DFT results

compound, theory, remark, D(0 K) [eV]
gas-phase reaction TeF⁻ → Te⁻ + F, ωB97M-V//ωB97X-D3(BJ), not checked against measurements, 3.71
unimolecular decomposition of the free S(O)H cation to H + SO⁺, ωB97M-V//ωB97X-D3(BJ), not checked against measurements, 2.82
dissociation of rearranged InOI⁺ into InO and I⁺ in the gas phase, ωB97M-V//ωB97X-D3(BJ), not checked against measurements, 4.58
gas-phase fragmentation of the Ru(C₂H₄)(CO)⁻ anion to Ru(CO)⁻ and neutral C₂H₄, ωB97M-V//ωB97X-D3(BJ), not checked against measurements, 1.49
gas-phase dissociation SnMe3(OPh)⁺ → SnMe2(OPh) + CH3⁺, ωB97M-V//ωB97X-D3(BJ), not checked against measurements, 5.40
gas-phase dissociation AlH(NMe2)2⁻ → AlH(NMe2) + NMe2⁻, ωB97M-V//ωB97X-D3(BJ), not checked against measurements; the ion is at best metastable, 3.23
gas-phase dissociation PH2(vinyl)⁺ → PH(vinyl) + H⁺, ωB97M-V//ωB97X-D3(BJ), not checked against measurements, 7.99
SiH₂ClI⁻(g) → SiHClI(g) + H⁻(g), ωB97M-V//ωB97X-D3(BJ), not checked against measurements, 3.79